Within DFT (r2SCAN), MnScCr2Se6 (space group R3) is found to have a net magnetic moment μ of 1.00 μB per atom.